| Formula | Space group | System | Theory | Remark | Result |
|---|---|---|---|---|---|
| 4H-SiC | - | Ag interstitial, 4H polytype, charge +1, atom: Ag with 6 C at 2.11 to 2.52 Å and 6 Si at 2.26 to 2.45 Å, part of the defect | HSE06 ΔSCF on r²SCAN geometries | such values missed their lab check, which had only other elements | core-level Ag 3d binding-energy shift (relative to Ag on Si's site at charge -3) 4.24 eV |
| wurtzite ZnO | P6$_{3}$mc | Ag replacing Zn neighboring Mg replacing Zn, charge -1, atom: Ag with 4 O at 2.28 to 2.30 Å, part of the defect | r²SCAN ΔSCF | such values missed their lab check, which had only other elements | core-level Ag 3d binding-energy shift (relative to Ag on Zn's site at charge -1) 0.05 eV; initial-state part of the Ag 3d shift (relative to Ag on Zn's site at charge -1) 0.04 eV; final-state (screening) part of the Ag 3d shift (relative to Ag on Zn's site at charge -1) 0.01 eV |
| zinc-blende ZnS | - | Ag replacing Zn neighboring Cl replacing S, charge 0, atom: Ag with 3 S at 2.44 Å and 1 Cl at 2.83 Å, part of the defect | HSE06 ΔSCF on r²SCAN geometries | such values missed their lab check, which had only other elements | core-level Ag 3d binding-energy shift (relative to Ag on Zn's site at charge -1) 0.72 eV |